Calculated properties

Li2CdGeSe4 (I-4, no. 82)
functional: DFT (r2SCAN)
magnetic moment: 0.00 μB/atom

(10-1) K2ZrGe2O7 surface (C2/c, no. 15)
functional: DFT (r2SCAN)
ionization potential: 5.64 eV

YAl3N4 (Pmn21, no. 31)
functional: DFT (r2SCAN)
formation energy: -1.58 eV/atom

(10-2) As16S17 surface (P2, no. 3)
functional: r2SCAN+rVV10
surface energy: 0.16 J/m2

(10-12) Mg2VO3 surface (P-3m1, no. 164)
functional: r2SCAN+U
surface energy: 1.19 J/m2

(01-11) Au2ZnGa2 surface (P-3m1, no. 164)
functional: DFT (r2SCAN)
surface energy: 0.54 J/m2

Ba2CeMnO5 (Imma)
functional: r2SCAN+U
remark: not an altermagnet
spin polarisation of a current along its best direction: 0.00 %
largest altermagnetic splitting: 0.00 eV
mean altermagnetic splitting: 0.000 eV

Sr3GeO (Pnma), (010) surface
functional: r2SCAN+rVV10
remark: may be polar
surface energy: 1.00 J/m2

CaAsP2 (P-1), (1-10) surface
functional: DFT (r2SCAN)
surface energy: 0.62 J/m2

Li3CuO3 (P42/mnm, no. 136), spin-unpolarized
functional: r2SCAN+U
volume: 9.5 Å³/atom

Cd4BeTe5 (I-4, no. 82)
functional: r2SCAN+rVV10
magnetic moment: 0.00 μB/atom

HfCoSi3 (Cmmm), (151) surface, no spin
functional: DFT (r2SCAN)
work function: 4.46 eV

Co2B (I4/mcm, no. 140)
functional: DFT (r2SCAN)
magnetic moment: 0.89 μB/atom
experimental value: saturation moment per atom = 0.507 μB (Al2Cu type, bulk magnetic measurements)

CaIr3Si2 (Imma)
functional: DFT (r2SCAN)
formation energy: -0.88 eV/atom

Y5Mo2O12 (C2)
functional: G0W0@HSE06
least direct gap within one spin by G0W0 from HSE06: 1.89 eV
splitting of the conduction edge between the spins by G0W0 from HSE06: 0.15 eV
band gap by G0W0 from HSE06: 1.87 eV
splitting of the valence edge between the spins by G0W0 from HSE06: 1.25 eV

CdGaSbS (Pmn21, no. 31)
functional: r2SCAN+rVV10
bulk modulus: 58 GPa

MgMoN2 (R-3m)
functional: DFT (r2SCAN)
density: 6.26 g/cm³
cohesive energy: 5.03 eV/atom
states at Fermi level: 0.318 per eV per atom

(201) ScHf4NbSi4 surface (P4/m, no. 83)
functional: DFT (r2SCAN)
work function: 4.17 eV

perovskite Mn2FeSbO6
functional: DFT (r2SCAN)
formation energy: -1.74 eV/atom

Ti6SiN4 (P63/mmc)
functional: DFT (r2SCAN)
remark: the magnetic order is undecided
largest atomic moment: 0.25 μB
magnetisation: 0.09 T
size of the spin polarisation at Fermi level: 6 %
lead of parallel spins over the best other order: 1 meV per magnetic atom

AlSiO3 (P-31m, no. 162)
functional: derived from r2SCAN and from AFQMC on cohesion (with the RPA's size correction)
cohesive energy per volume by AFQMC: 0.587 eV/Å³

beta-Y2Si2O7 (C2/m, no. 12)
functional: hybrid DFT (HSE06)
computed band gap: 6.62 eV

NiCrO4 (P2/c, no. 13)
functional: hybrid DFT (HSE06)
magnetic moment: 0.00 μB/atom

VMn2NiP2 (Pmc21, no. 26)
functional: DFT (r2SCAN)
shear modulus: 90 GPa
Young's modulus: 215 GPa